Computed values

Within r2SCAN, Ag2Zn2SiO5 [P21/c] is found to have a cell volume per atom of 14 Å³/atom.